First-principles data

| crystal | case | method | remark | E_rel of the parent bulk at equal strain (ref. unstrained bulk m-phase, P21/c) [meV per cation] |
|---|---|---|---|---|
| polar o-phase (Pca21) Hf0.5Zr0.5O2 (001) film with 6 layers of metal ions and vacuum on both sides | polar axis c, Hf and Zr in alternate planes, at -1.5% biaxial strain, bare, faces named by its polarization as cut | r2SCAN on r2SCAN+rVV10 geometries | not checked against measurements | 85.7 |
| polar o-phase (Pca21) ZrO2 (011) film with 8 layers of metal ions and vacuum on both sides | polar axis c, at +1.5% biaxial strain, bare, faces named by its polarization as cut | PBEsol on r2SCAN+rVV10 geometries | not checked against measurements | 73.4 |
| polar o-phase (Pca21) HfO2 (010) film with 6 layers of metal ions and vacuum on both sides | polar axis c, at +1.5% biaxial strain, bare | one-shot HSE06 on r2SCAN+rVV10 orbitals and geometries | not checked against measurements | 88.2 |